| compound | space group | system | method | absolute reflectance anisotropy between polarizations at 1000 nm [points] |
|---|---|---|---|---|
| trigonal KBa2Nb3O9 | P-3m1 | wavelength: 1000, thickness: 10 | r2SCAN meta-GGA | 0 |